Calculated properties

BGaP$_2$ in P3m1, (11-20) facet, 5.2 Å thin film by MACE-MPA-0 (machine-learned potential) => surface energy 0.43 J/m²
C$_4$NbSi$_3$ in R3m, (11-20) facet, 7.8 Å thin film by PBEsol => density of states within about 0.2 eV of the Fermi level 0.208 states/eV per atom